DFT results

| Compound | Space group | Case | Method | Remark | Result |
|---|---|---|---|---|---|
| pristine W(110) | - | bis(diethylamino)silane adsorbed on a full inhibitor layer of butanethiol (bound by BuSH → C4H9* + S* + ½ H2; 2.7 per nm²), less one molecule per cell,, 1.48 nm² cell | r2SCAN+rVV10 | - | shortest adsorbate–surface H–W distance (H of the adsorbate, W of the surface) 1.82 Å; shortest adsorbate–surface Si–W distance (Si of the adsorbate, W of the surface) 2.56 Å; Si height of the precursor above the pristine layer's top heavy atom -2.3 Å; sum of the Bader net atomic charges over the adsorbed molecule -0.62 e |
| bare (010) surface of NiSi (space group Pnma, b < a and b < c) | - | S atom (bonded to 2 H, and to 2 Ni of the surface) of intact adsorbed H2S, coverage 0.89 per nm² | r2SCAN ΔSCF on r2SCAN+rVV10 geometries | its lab check passed, but had no case like this; the thin slab distorts; the surface is metastable, as it has a lower form; at best metastable, as a reacted form is lower; a bond of the surface opens | binding energy Eb of the sulfur 2p3/2 level with respect to the Fermi energy after calibration to one experimental line 164.38 eV |
| gaseous InF3(thf)⁺ | - | doublet, rearranged, cation of: trifluoro(tetrahydrofuran)indium | ωB97X-D3(BJ) | - | net atomic charge of indium in the Hirshfeld scheme 0.95 e; least positive Hirshfeld partial charge among the fluorine atoms -0.30 e; Hirshfeld charge of the most positive fluorine atom -0.07 e; In Hirshfeld spin population 0.01; Hirshfeld spin density on each fluorine atom 0.00 |
| amorphous oxide with a metal composition of In:Ga:Zn = 4:1:1 | - | O atom (bonded to 3 In and 1 Ga at 1.85 to 2.34 Å), defect-free, quenched sample 1 | r2SCAN with semicore states | such values missed their lab check; a learned potential made the glass | C_Q(¹⁷O) -2.51 MHz |
| silicon (100)-(2×1) surface with one NH₂ group and one hydrogen atom per dimer and the groups lined up on one side of the row | - | band of the antisymmetric C-H stretch of CH3 bonded to Si (6 modes per cell) at the reacting site after the step N-H* + SiMe3(NMe2) → N-SiMe3* + HNMe2, 1.2 nm² cell | PBEsol | the product may have lower forms | average length of the bonds undergoing the stretching vibration 1.104 Å |
| amorphous In-Zn-O with In:Zn = 1:2 | - | O atom (neighbours Zn at 1.90 Å (which has 4 O), Zn at 1.91 Å (4 O), Zn at 1.93 Å (3 O); 3.62 Å from the defect) at an O vacancy holding one H (charge -1; as H on metal; the missing O was bonded to 1 In and 3 Zn; nearest metals In at 1.9 Å, Zn at 1.9 Å, Zn at 2.3 Å, Zn at 2.4 Å and Zn at 3.6 Å) | LAK ΔSCF on r2SCAN geometries | not checked against measurements; a learned potential made the glass; it may ionize in a larger cell; metals trap two of the electrons, and in HSE06 such forms are almost never as stable as charge +1; without the cell's charged background, about 0.2 eV higher per unit of positive charge | oxygen 1s core-level binding energy minus its mean value in the film without defects -1.04 eV |
| intermetallic NiAl | Pm3̄m, #221 | under a constant hydrostatic pressure of 4 GPa, in tension along [100], other stresses relaxed, stress and strain counted from the hydrostatic state | RPBE | - | true stress σ at a tensile strain of 30% 18.4 GPa; true stress σ at a tensile strain of 32.5% 21.4 GPa; true stress σ at a tensile strain of 35% 24.5 GPa; true stress σ at a tensile strain of 37.5% 27.4 GPa |
| monoclinic ZrO₂, space group P21/c, with Y on 9.38% and V on 9.38% of cation sites | - | stress-free, one quasi-random Zr26Y3V3O64 cell | LDA | not checked against measurements | calculated VBM–CBM gap (counting any defect levels) 2.0 eV |
| amorphous Ga2O3 | - | O atom (bonded to 3 Ga; 3.25 Å from the defect) at interstitial H (charge +1; as a hydroxyl; nearest metals Ga at 2.2 Å, Ga at 2.3 Å, Ga at 2.6 Å, Ga at 2.9 Å and Ga at 2.9 Å) | HSE06 on r2SCAN geometries | such values missed their lab check; a learned potential made the glass; includes a lasting rearrangement of the glass | C_Q(¹⁷O) 5.54 MHz |
| amorphous oxide with a metal composition of In:Ga:Zn = 2:2:1 | - | Ga atom (bonded to 5 O at 1.88 to 2.10 Å), defect-free, quenched sample 2 | HSE06 on r2SCAN geometries | such values missed their lab check; a learned potential made the glass | ⁷¹Ga NMR quadrupolar coupling parameter C_Q 14.1 MHz |
| reaction chain-C6* → 2 CCC* on Si-terminated IrSi(011) (axes b < a < c) | - | chain-C6: a chain of bare carbon atoms | rev-vdW-DF2 | - | C–C distance at the transition state (breaking bond) 2.21 Å; ν_imag of the transition state (magnitude, slab frozen) 378 cm^-1; net atomic Bader charges summed over the adsorbate in the transition state -3.35 e; ZPE correction to the forward barrier -0.10 eV |
| Si-terminated C54-TiSi₂(111) slab with one Cl-for-Si substitution in its top atomic layer | - | axes a < b < c, Cl relaxes off the site | RPBE on rescaled rev-vdW-DF2 geometries | the same calculation in rev-vdW-DF2 missed its lab check on pure metals; the clean surface is partly reconstructed | incorporation energy of Cl in place of Si (Cl supplied by gaseous HCl minus ½ H₂, displaced atom going to crystalline Si) -0.62 eV; energy of the impurity at this site relative to the same kind of site 4.4 Å deep (negative means more stable here) -3.30 eV |
| amorphous SiO2 with 4.1 OH per nm² | - | reaction [C5H9O2]* + MoO2Cl2 → Cl* + [C5H9O2]MoO2Cl at a full inhibitor layer of pivalic acid (bound by tBuCOOH + OH* → C5H9O2* + H2O; 2.8 per nm²), less one molecule per cell,, 1.45 nm² cell, gas at 10 Pa | transition-state theory on HSE06-D3(BJ)//r2SCAN+rVV10 | not checked against measurements; one patch of a glass that a learned potential made; the slab has a lower form; with estimated vibrations | log10 of the first-order rate constant for reaction of the adsorbed species, in s⁻¹, at 400 °C -0.9 |
| titanium silicide (TiSi) | Pnma, #62 | interstitial C diffusion, in the slowest direction, along [001] | RPBE + harmonic transition-state theory on rescaled r2SCAN geometries and vibrations | not checked against measurements; reaching this path from the most stable site may cost more | common logarithm of the diffusion constant in m² s⁻¹ at 100 °C -28.5; common logarithm of the diffusion constant in m² s⁻¹ at 400 °C -18.5; common logarithm of the diffusion constant in m² s⁻¹ at 800 °C -13.9; activation energy for diffusion from the Arrhenius slope at 400 °C 1.66 eV; base-10 logarithm of the Arrhenius prefactor for diffusion in m²/s at 400 °C -6.1 |
| ferroelectric Pca2_1 Hf₀.₅Zr₀.₅O₂(001) film sandwiched between Mo(110) electrodes under short-circuit conditions | - | 8 cation planes thick, ordered alloy, bcc Mo strained to fit the film, abrupt single-domain model, polarization counted from cubic fluorite, with 1 O removed for each outermost cation at its top interface | PBEsol on r2SCAN+rVV10 geometries | not checked against measurements | interface-averaged electron Schottky barrier in the up-polarized state minus that in the down-polarized state -0.45 eV; [E(P↑) − E(P↓)]/A 0.25 J/m2 |
| polar orthorhombic (Pca21) ZrO2 with La on 6.25% of the cation sites and Nb on 6.25% of the cation sites | - | (001) film at 0% biaxial strain, one quasi-random Zr28La2Nb2O64 cell | r2SCAN+rVV10 | - | mean net Bader charge of La 2.15 e; mean net Bader charge of Zr 2.69 e; mean net Bader charge of Nb 2.87 e; mean net Bader charge of O -1.33 e |
| amorphous In-Ga-Zn oxide (In:Ga:Zn = 2:1:1) | - | In atom (bonded to 6 O; 3.55 Å from the defect) at an O vacancy (charge +2; the missing O was bonded to 1 In and 2 Ga; nearest metals Ga at 2.3 Å, In at 2.5 Å, Ga at 2.6 Å, In at 3.1 Å and In at 3.6 Å) | HSE06 on r2SCAN geometries | such values missed their lab check, which had only other elements; a learned potential made the glass | nuclear quadrupole interaction constant C_Q(¹¹⁵In) -234 MHz |
| gas-phase ion-pair formation e⁻ + Sn(tBu)(NMe2)3 → Sn(tBu)(NMe2)2⁺ + NMe2⁻ + e⁻ | - | - | r2SCAN-D4//ωB97X-D3(BJ) | not checked against measurements | minimum energy thermochemically required for the reaction at 0 K 7.68 eV |
| the aqueous reaction H2O + SiCl(SiH3)3 → HCl + Si(OH)(SiH3)3 | - | undissociated molecules at 1 mol/L in pure water, no explicit solvent | PBE0-D3(BJ)/SMD//B3LYP-D4 | checked against only a few measurements | change in Gibbs energy on reaction at 25 °C 27.0 kJ mol⁻¹ |
| gas-phase electron-impact dissociative ionization GeF(NH₂) + e⁻ → F⁺ + Ge(NH₂) + 2e⁻ | - | - | B2GP-PLYP-D3(BJ)//ωB97X-D3(BJ) | not checked against measurements | minimum energy thermochemically required for the reaction at 0 K 22.86 eV |
| CH₃C(CH₂)NH₂* ⟶ CH₂C(CH₂)NH₂* + H* at the Ni-terminated (100) facet of δ-phase Ni₂Si (lattice constants b < a < c) | - | - | r2SCAN+rVV10//rev-vdW-DF2 | not checked against measurements | ΔE_rxn (species adsorbed separately) 0.24 eV |
| gas-phase dissociative ionization e⁻ + MoMeCl2 → MoMeCl⁺ + Cl + 2 e⁻ | - | - | PBE0-D3(BJ)//ωB97X-D3(BJ) | not checked against measurements | minimum energy thermochemically required for the reaction at 0 K 12.08 eV |
| V_O+2H complex in a-InZnO (In:Zn = 1:3) | - | mean over sites | DD-PBE0 + transition-state theory with r2SCAN prefactors | a learned potential made the glass; not checked against measurements | lg(k/s⁻¹) for the lowest-barrier H jump from metal to metal at 100 °C in charge state 0 4.3; lg(k/s⁻¹) for the lowest-barrier H jump from metal to metal at 250 °C in charge state 0 6.9; lg(k/s⁻¹) for the lowest-barrier H jump from metal to metal at 400 °C in charge state 0 8.3 |
| amorphous Hf2Si2O5N2 | - | reaction Si-N + NH3 → Si-NH2 + H-N of one molecule with one Si-N bond, at one 1.69 Å bond picked as typical, with the attacked Si bonded to 2 O and 2 N, and the leaving N to 3 Si at angles of 120° and 151° to the bond | transition-state theory on r2SCAN+rVV10 | not checked against measurements; a learned potential made the glass; other bonds change too; the search is unsure in glasses with a metal; the attacked bond doesn't fully break; no tunnelling or back reaction | base-10 logarithm of the per-bond reaction rate in s⁻¹ under equilibrium with the gas phase (p = 1 bar, T = 400 °C) -16.0; base-10 logarithm of the per-bond reaction rate in s⁻¹ under equilibrium with the gas phase (p = 1 bar, T = 900 °C) -5.0 |
| the aqueous cleavage of the Si-Si bond of Si(OH)3-SiH3 (a cluster model of silicon) by water (helped by H3PO4) | - | 3 further explicit waters, etchant at 1 mol/L, associative path | ωB97M-V/SMD//B3LYP-D4 | this method missed its lab check | Gibbs free energy barrier at 25 °C (largest rise from the reactants or any preceding minimum) 100.8 kJ mol⁻¹; log10 of the Eyring rate constant per bond (s⁻¹) at 25 °C and 1 M etchant -4.9; per-bond log_10(k_TST/L mol⁻¹ s⁻¹) at 25 °C in the dilute limit -4.9 |
| Mo thermal ALD on Mo(321) with a MoCp2H2–O₃–H₂ pulsing sequence | - | doses: 10 Pa for 2 s then 100 Pa for 10 s then 100 Pa for 10 s, with 5 s purges | a mean-field microkinetic model on RPBE//rev-vdW-DF2 (worse than guessing on published processes) | this model missed its lab check; every site acts as a step edge in the model; the precursor already loosens a ligand as it lands; the model has no sink for the precursor's carbon, so any that stays limits growth; saturation is unsure, as dense layers rebuild the surface; self-limited growth; the outcome rests on a by-product's vapour pressure, which is very unsure | net areal density of Mo atoms added per cycle at 300 °C 1.2 atoms/nm² |
| a single Ru adatom on Rh(111) under 3% of biaxial compression | - | - | transition-state theory on RPBE with PBEsol's prefactor | not checked against measurements; only a scale, as the barrier is under 3 kT | surface-diffusion hop rate per path, lowest-barrier direction, 250 °C 1.4e+11 s⁻¹; surface-diffusion hop rate per path, lowest-barrier direction, 400 °C 2.5e+11 s⁻¹ |
| amorphous Si3N4 with 4.3 NH2 and 4.3 NH per nm² | - | reaction N-H* + Ru(EtCp)2 → N-Ru(EtCp)* + EtCpH (Ru(EtCp)2 = bis(ethylcyclopentadienyl)ruthenium) at a full inhibitor layer of acetylacetone (enol) (bound by Hacac + NH2* → C5H7O2* + NH3; 3.4 per nm²), 1.16 nm² cell, gas at 10 Pa | transition-state theory on HSE06-D3(BJ)//r2SCAN+rVV10 | not checked against measurements; from a constrained structure, not a true saddle; its edge-sharing tetrahedra may be unusually reactive; one patch of a glass that a learned potential made; the slab has a lower form; with estimated vibrations | Arrhenius activation energy for reaction from the adsorbed state (250 °C) 6.61 eV; log10 of the first-order rate constant for reaction of the adsorbed species, in s⁻¹, at 250 °C -50.7; log10 of the reactive sticking probability at 250 °C -62.7 |
| amorphous oxide with a metal composition of In:Ga:Zn = 1:4:1 | - | O atom (bonded to 3 Ga at 1.86 to 2.02 Å), defect-free, quenched sample 1 | LAK on r2SCAN geometries | such values missed their lab check; a learned potential made the glass | C_Q(¹⁷O) 4.38 MHz |
| amorphous oxide with a metal composition of In:Ga:Zn = 4:2:3 | - | O atom (bonded to 2 In and 1 Zn; to 3 In and 1 Zn without the defect; 1.51 Å from the defect) at interstitial H (charge +1; as a hydroxyl; nearest metals Zn at 2.2 Å, Zn at 2.6 Å, In at 2.6 Å, In at 2.7 Å and In at 2.8 Å) | HSE06 on r2SCAN geometries | such values missed their lab check; a learned potential made the glass | C_Q(¹⁷O) 4.33 MHz |
| bilayer of WSSe (S-W-Se from the bottom) on WSe2 in AbA AcA stacking | - | sites lettered from the bottom, anions in capitals, strained to a common lattice | rev-vdW-DF2 | not checked against measurements; sensitive to the choice of valence shells | energy relative to AbA BaB stacking 73.11 meV per unit cell; interlayer distance between facing atomic planes 3.677 Å |
| clean TiN (100) facet | - | reaction [C5H7O2]* + Mo(MeCp)(CO)2(NO) → [C5H7O2]Mo(MeCp)(CO)(NO)* + CO (Mo(MeCp)(CO)2(NO) = dicarbonyl(methylcyclopentadienyl)(nitrosyl)molybdenum) at a full inhibitor layer of acetylacetone (enol) (bound by Hacac → C5H7O2* + ½ H2; 3.4 per nm²), less one molecule per cell,, 1.78 nm² cell | rev-vdW-DF2//r2SCAN+rVV10 | not checked against measurements; an unconfirmed saddle | ETS − E(separated reactants) 1.71 eV; energy barrier with respect to the adsorbed state 2.15 eV |